formula; system; theory; result
transition state of the gas-phase reaction MoOF4 + B(OH)(OSiH3)2 → MoO(OB(OSiH3)2)F3 + HF; "singlet path; second reactant: a molecular model of boron's hydroxyl; surface modeled: silica"; ωB97X-D3(BJ); "r_H–F (forming bond) 1.21 Å; MBO(H···F) for the bond being formed 0.42"
the transition state of the gas-phase protolysis RuOF4 + N2H4 → RuO(NH2NH)F3 + HF; singlet path; ωB97X-D3(BJ); "r_H–F (forming bond) 1.16 Å; MBO(H···F) for the bond being formed 0.49"
transition state for HF + Si(CH₃)(OSiH₃)₃ → CH₄ + SiF(OSiH₃)₃ in the gas phase; "singlet path; second reactant: a molecular model of a methyl; surface modeled: a low-k organosilicate"; ωB97X-D3(BJ); "bond-breaking H···F distance 1.27 Å; H-F Mayer bond order (breaking bond) 0.30; bond-breaking Si···C distance 2.10 Å; Si-C Mayer bond order (breaking bond) 0.64; r_H–C (forming bond) 1.27 Å; MBO(H···C) for the bond being formed 0.51"
gas-phase silyl-transfer TS leading from the reactants HfF₄ and SiH₂Cl₂ to the products Hf(SiHCl₂)F₃ and HF; singlet path; ωB97X-D3(BJ); "r_H–F (forming bond) 1.05 Å; MBO(H···F) for the bond being formed 0.62"